Computed values

(101) face of α-cristobalite SiO2 bearing 2.4 –OSi(CH3)3 and 2.4 –OH groups per square nanometer, band of the rock of CH3 bonded to Si (the highest in wavenumber of 3 such; one mode per cell) at the reacting site after the step O-H* + HfCl4 → O-HfCl3* + HCl, 1.6 nm² cell / rev-vdW-DF2 (remark: such values missed their lab check in r2SCAN+rVV10; one of several forms of this termination; the product may have lower forms) / harmonic wavenumber: 870 cm-1
bare monoclinic HfO2 (-111) slab, band of the symmetric Si-C stretch of CH3 bonded to Si (one mode per cell) at the reacting site after the step SiMe3Cl → SiMe3* + Cl*, 1.3 nm² cell / r2SCAN+rVV10 (remark: such values missed their lab check in r2SCAN+rVV10; the product may have lower forms) / harmonic wavenumber: 620 cm-1 / harmonic wavenumber with D in place of H: 550 cm-1
amorphous InGaZnO4 with 6.9 OH per nm², band of the symmetric C-H stretch of CH2 bonded to C and N (2 modes per cell) at the reacting site before the step O-SiH2(NEt2)* + H2O → O-SiH2(OH)* + HNEt2 (earlier: SiH2(NEt2)2 binds at O-H and loses NEt2 as HNEt2), 1.2 nm² cell / DFT-PBEsol (remark: such values missed their lab check in r2SCAN+rVV10; one small patch, and a learned potential made the glass) / harmonic wavenumber (intensity-weighted mean): 2916 cm-1
Si3N4 (amorphous, surface NH2: 4.3 nm⁻², surface NH: 4.3 nm⁻²), band of the antisymmetric C-H stretch of CH3 bonded to N (the 3rd highest in wavenumber of 3 such; 3 modes per cell) at the reacting site after the step N-H* + Hf(NMe2)4 → N-Hf(NMe2)3* + HNMe2, 1.2 nm² cell / rev-vdW-DF2 (remark: such values missed their lab check in r2SCAN+rVV10; one small patch, and a learned potential made the glass; the product may have lower forms) / harmonic wavenumber (intensity-weighted mean): 2858 cm-1
(2×1)-reconstructed Si(100) surface with each dimer capped by one OH and one H and all OH on the same side of the row, band of the symmetric Si-O stretch of O bonded to two Si (mixed with the symmetric Si-C stretch of CH3 bonded to Si; one mode per cell) at the reacting site after the step O-H* + SiMe3(NMe2) → O-SiMe3* + HNMe2, 1.2 nm² cell / rev-vdW-DF2 (remark: the product may have lower forms) / harmonic wavenumber: 535 cm-1
clean Ir(111) surface, band of the antisymmetric deformation of CH3 bonded to N (the lower in wavenumber of 2 such; one mode per cell) at the reacting site after the step SiMe3* → SiMe2* + Me* (earlier: SiMe3(NMe2) dissociates at its bond to NMe2), 1.0 nm² cell / rev-vdW-DF2 (remark: such values missed their lab check in r2SCAN+rVV10; the product may have lower forms) / harmonic wavenumber: 1343 cm-1
clean Ru(0001) surface, band of the antisymmetric C-H stretch of CH3 bonded to Pt (6 modes per cell) at the reacting site after the step Pt(MeCp)Me3 → C9H15Pt* + H* (Pt(MeCp)Me3 dissociates at a C-H bond of the ring's methyl), 1.0 nm² cell / r2SCAN+rVV10 (remark: such values missed their lab check in r2SCAN+rVV10; the product may have lower forms) / harmonic wavenumber (intensity-weighted mean): 3122 cm-1 / anharmonic wavenumber (Morse estimate): 2992 cm-1 / harmonic wavenumber with D in place of H: 2315 cm-1
bare Ge(001)-2×1, band of the antisymmetric deformation of CH3 bonded to Si (2 modes per cell) at the reacting site after the step SiH3CH3(g) → SiH2CH3* + H* (at the two atoms of one dimer (bare Ge and bare Ge)), 2.6 nm² cell / DFT-PBEsol (remark: the product may have lower forms) / harmonic wavenumber (intensity-weighted mean): 1373 cm-1